{"compound": "orthorhombic SnLi2K2Te4", "space_group": "Fmm2, #42", "system": "(1 1 0) slab, 13.0 Å thick film", "method": "DFT-PBEsol", "surface energy per unit area [J/m²]": 0.25}